Simulation summary

reaction Ni(tmeda)Cl2* → Ni(CH3N(CH2)CH2CH2N(CH3)CH3)Cl2* + H* on Ni/Si-terminated NiSi(111) precovered with 2.6 H per nm², 1.54 nm² cell, tmeda: tetramethylethylenediamine by harmonic transition-state theory on r2SCAN+rVV10//rev-vdW-DF2 (remark: the same calculation in rev-vdW-DF2 missed its lab check on clean surfaces' barriers; only an estimate, as no saddle converged; may be too fast, as any rise to the separated fragments isn't counted; may be bound too weakly, as this method favours another spin) => log10 of the reaction probability per collision from the gas (300 °C, if the layer doesn't block it) -10.5
amorphous In-Ga-Zn-O (In:Ga:Zn = 4:1:1), In atom (bonded to 5 O; to 6 O without the defect; 2.31 Å from the defect) at an O vacancy (charge 0; the missing O was bonded to 3 In and 2 Zn; nearest metals In at 1.5 Å, In at 2.3 Å, In at 2.4 Å, Zn at 2.4 Å and Zn at 2.5 Å) by LAK on r2SCAN geometries (remark: such values missed their lab check, which had only other elements; a learned potential made the glass; the sign means little, as η is near 1) => quadrupole coupling C_Q of ¹¹⁵In -156 MHz
β-Ga2O3 (C2/m), nearest-neighbor Ti_Ga–V_O pair, on the Ga site with 6 O neighbours at a mean 2.00 Å and the O site with 3 Ga neighbours at a mean 1.87 Å, net spin 0 μB at charge +1 and 1 μB at charge 0 by HISS (remark: the pair isn't bound at some charges; such values missed their lab check) => vertical emission energy if radiative (electron capture at charge +1) 0.55 eV, vertical photoionization energy (electron release from charge 0) 3.02 eV
wurtzite GaN (P63mc), nearest-neighbor Li_Ga–Mn_Ga pair, charge 0, spin 1, about Cs symmetry, nucleus: N with 1 Mn at 1.71 Å, 2 Ga at 2.00 Å and 1 Li at 2.27 Å, 1.71 Å from the atom with the most spin by HSE => principal ¹⁴N hyperfine value (smallest in size) -0.57 MHz, principal ¹⁴N hyperfine value (middle in size) -2.32 MHz, principal ¹⁴N hyperfine value (largest in size) -8.13 MHz, core-polarization part of the isotropic ¹⁴N hyperfine coupling 2.50 MHz